First-principles data

Task: estimate the HSE06 on r2SCAN+rVV10 geometries result for polar o-ZrO2 co-doped on the cation sublattice with Ca (3.12%) and W (3.12%) (no applied stress, one quasirandom Zr30CaWO64 supercell, single-domain homogeneous reversal by way of the T phase (P4_2/nmc)) (remark: not checked against measurements).
Answer: switching barrier 32.3 meV per formula unit

Q: What does LAK on r2SCAN geometries give for an O atom (bonded to 3 Ga; to 3 Ga and 1 Zn without the defect; 3.37 Å from the defect) at interstitial H (charge -1; as a hydroxyl; nearest metals Zn at 2.2 Å, Zn at 2.3 Å, Ga at 2.4 Å, Ga at 2.5 Å and Zn at 2.6 Å) in amorphous Ga-Zn oxide (Ga:Zn = 1:1) (remark: such values missed their lab check; a learned potential made the glass; metals trap two of the electrons; includes a lasting rearrangement of the glass)?
A: The quadrupole coupling C_Q of ¹⁷O is 4.44 MHz.

Task: estimate the r2SCAN ΔSCF result for N on a lattice site neighboring Sn on a lattice site in diamond (C) (charge -1, atom: N with 2 C at 1.35 Å and 1 Sn at 1.84 Å, part of the defect) (remark: such values missed their lab check; one k-point can split like atoms by about 0.3 eV).
Answer: core-level N 1s binding-energy shift (relative to N on C's site at charge +1) -7.19 eV, initial-state part of the N 1s shift (relative to N on C's site at charge +1) -7.72 eV and final-state (screening) part of the N 1s shift (relative to N on C's site at charge +1) 0.53 eV

Task: estimate the ωB97M-V/SMD//B3LYP-D4 result for the Si(CH3)(NH2)2-NHSiH3 + 2 HF reaction (aqueous, Si-N cleavage, SiCN cluster model) (3 extra explicit H2O, [preassociated etchant] = 1 M, associative mechanism) (remark: this method missed its lab check).
Answer: electronic energy of the reactant complex relative to the separated reactants -77.3 kJ/mol, electronic energy of the first transition state relative to the separated reactants (Si-F forms) -67.7 kJ/mol, electronic energy of the first intermediate relative to the separated reactants (adduct) -113.7 kJ/mol, electronic energy of the second transition state relative to the separated reactants (2 H transfers) -110.8 kJ/mol, electronic energy of the second intermediate relative to the separated reactants (adduct) -152.9 kJ/mol and electronic energy of the third transition state relative to the separated reactants (Si-F forms) -125.2 kJ/mol

Q: What does HSE06 ΔSCF on r2SCAN+rVV10 geometries give for a Si atom (in Cl3Si; bonded to 3 Cl, and to N of the surface) of reacted SiCl4 (split into Cl3Si (on Ga and N) and Cl (on Ga)) on clean GaN(10-10) (θ = 1.01 nm⁻²) (remark: not checked against measurements; other products may be lower)?
A: The core-level Si 2p3/2 binding-energy shift (relative to Si bonded to 4 Cl in gaseous SiCl4) is -1.96 eV.

Q: What does r²SCAN give for interstitial H near the interface of pseudomorphic Al0.5Ga0.5N on GaN(0001) (6.3 Å into the Al0.5Ga0.5N from interface 1, the Ga face, (0001), of GaN against Al0.5Ga0.5N, bonded to 1 Ga + 1 N at charge +1, bonded to 2 Al + 1 Ga at charge -1) (remark: one site in one model; a metastable level in HSE06; the H stays a proton, with its electrons on the stack's own atoms; its depth differs with its charge; the same calculation in HSE06 missed its lab check)?
A: The transition level above valence band of GaN (0/-1) is 1.40 eV.

Q: What does RPBE ΔSCF on r2SCAN+rVV10 geometries give for a Si atom (bonded to 4 Br, and to Ir of the surface) of intact adsorbed SiBr4 on clean (111) surface of iridium (θ = 0.98 nm⁻²) (remark: not checked against measurements; at best metastable, as a reacted form is lower)?
A: The core-level Si 2p3/2 binding-energy shift (relative to Si bonded to 4 Br in gaseous SiBr4, after adding the adsorbate-free surface's work function) is -2.92 eV.

Task: estimate the RPBE+D4 result for W at the CSL interface of Cu(111) with two graphene layers (one solute atom per 0.66 nm², matched at 12:13 surface cells, rotated by 16.1°, graphene strained by -1.5% and -1.5%) (remark: the same calculation in r2SCAN missed its lab check; an idealized interface, with no sites tried inside the graphene).
Answer: Rice-Wang change in the work of separation per solute atom (negative if embrittling) (solute on the Cu fracture surface) 0.05 eV

Q: What does r2SCAN-D4//ωB97X-D3(BJ) give for the gas-phase insertion NbH3Cp2 + SiCl2 → NbH2(SiHCl2)Cp2 (remark: the same calculation in ωB97M-V missed its lab check on activation energies)?
A: The activation enthalpy at 298 K (from separated reactants, singlet path) is -54.9 kJ/mol.

Task: estimate the optB86b-vdW on r2SCAN geometries result for Mn on Ni's site in NiSi2 [Fm-3m] (rich limits set by the pure elements or spontaneous vacancies, ignoring other compounds) (remark: not checked against measurements).
Answer: solution energy (Ni-rich, Mn from bulk Mn) -0.36 eV and solution energy (Si-rich, Mn from bulk Mn) -1.34 eV

Task: estimate the HSE result for As on Si's site next to Zr on Si's site in alpha-quartz SiO2 [P3221] (net spin 1 μB at charge 0 and 0 μB at charge -1) (remark: one charge is never the lowest (negative U); such values missed their lab check).
Answer: relaxation energy (charge 0, from the geometry of charge -1) 1.75 eV, Huang Rhys factor (charge 0, from the geometry of charge -1) 76, effective phonon energy (charge 0, along the 0/-1 configuration coordinate) 19 meV, relaxation energy (charge -1, from the geometry of charge 0) 2.10 eV, Huang Rhys factor (charge -1, from the geometry of charge 0) 84 and effective phonon energy (charge -1, along the 0/-1 configuration coordinate) 22 meV

Task: estimate the r2SCAN + one-dimensional multiphonon theory with HSE06 coupling result for substitutional Sb on the Si site in sinoite (Si2N2O) (M_tot = 0 μ_B at q = -1, M_tot = 1 μ_B at q = -2) (remark: one charge is never the lowest (negative U); the same atoms are lower as another defect; depends on where the coupling is taken; such values missed their lab check badly, and real capture can be far faster).
Answer: direct multiphonon capture cross-section at 300 K (electron capture at charge -1) 2.2e-22 cm²

Task: estimate the HSE06 on r2SCAN geometries result for the In vacancy at the In-core Lomer dislocation in InP [F-43m] (Burgers vector 1/2⟨110⟩, line along ⟨110⟩, glide plane (001), core structure: 5/7 ring, one defect per 16.7 Å of line) (remark: the same calculation in r2SCAN missed its lab check in Si; may be much too strong, as the cell's other dislocations add to the shear; includes the potential of a charged line, which depends on the cell; the crystal between the cell's cores is strongly sheared; a neighbour fills the vacancy at the core or in the bulk).
Answer: binding energy to the dislocation (positive if they attract, Fermi level 0.59 eV above the valence band) 2.38 eV and binding energy to the dislocation (positive if they attract, Fermi level 0.91 eV above the valence band) 2.38 eV

Task: estimate the rev-vdW-DF2 result for AbC/AbC-stacked SnSSe over ZrS2 (S, Sn and Se planes from the bottom up) (site letters run upward, cations lowercase and anions uppercase, layers constrained to equal in-plane lattice constants) (remark: not checked against measurements).
Answer: electrostatic potential step (vacuum above minus below) 259.2 mV, interlayer shear mode of rigid layers 19.7 cm-1 and interlayer breathing mode of rigid layers 35.6 cm-1

Q: What does r²SCAN give for RuSi [Pm-3m] (stretched along [111] with all other stress components relaxed to a constant 2 GPa hydrostatic tension, stress and strain in excess of their hydrostatic values) (remark: past the first instability in r2SCAN)?
A: The transverse strain (along [1-10], at 7.5% tensile strain) is -2.2 %, the transverse strain (along [1-10], at 10% tensile strain) is -2.9 %, the transverse strain (along [1-10], at 12.5% tensile strain) is -3.4 %, the transverse strain (along [1-10], at 15% tensile strain) is -4.0 %, the transverse strain (along [1-10], at 17.5% tensile strain) is -4.6 % and the transverse strain (along [1-10], at 20% tensile strain) is -5.1 %.

Q: What does r²SCAN give for Ge on Si's site near the interface of SiO2 on Si0.5Ge0.5(001) strained to Si (1.2 Å into the amorphous SiO2 from interface 1, at a site bonded to 4 O, Fermi level at the VBM of Si0.5Ge0.5, against Ge and Si) (remark: one site in one model; not checked against measurements)?
A: The formation energy (charge 0) is 3.77 eV.